| Compound | Space group | System | lab value | Functional | Result |
|---|---|---|---|---|---|
| (001) ordered Hf₀.₅Ti₀.₅O₂ surface | P2₁ | t_film = 15.2 Å | - | SevenNet-l3i5+D3(BJ) (machine-learned potential) | surface energy 2.69 J/m² |
| inverse spinel Cd₂SnO₄ | Imma | - | - | r²SCAN0 | calculated widest gap near the Fermi level 2.744 eV; calculated gap between filled and empty levels 2.744 eV |
| indium antimonide InSb | I-4m2 | - | InSb (cubic, F-43m): density = 5.78 g/cm³ | PBE | lattice constant a 4.741 Å; lattice constant c 6.521 Å; density 5.361 g/cm³; mean distance to the nearest neighbour 2.877 Å; mean distance from Sb to its 4 nearest neighbours 2.877 Å |
| HfSeTe | P3m1 | 2D sheet, 1 layer thick | - | PBEsol | calculated band gap 0.00 eV |